Formula & System & Theory & Remark & Transition-state level on the energy profile, with the gas-phase reactant as zero [eV] \\
\hline
the reaction (CH3)3CNH2* → CH3C(CH2)(CH3)NH2* + H* on Ru(0001) precovered with 11.8 F per nm² & 1.02 nm² cell & optB88-vdW//rev-vdW-DF2 & the same calculation in rev-vdW-DF2 missed its lab check on clean surfaces' barriers; the barrier may be too high, as the path starts above the reactants' lowest state; any barrier to entering the layer is left out & -0.53 \\
bond cleavage in HCOOH* to yield HCOO* and H* on Mo(321) with an acetylacetonate adlayer of 1.8 ligands nm⁻² & 1.67 nm² cell, acac: acetylacetonate & r2SCAN+rVV10//rev-vdW-DF2 & the same calculation in rev-vdW-DF2 missed its lab check on clean surfaces' barriers; the layer has a lower arrangement that the search missed; any barrier to entering the layer is left out & -1.58 \\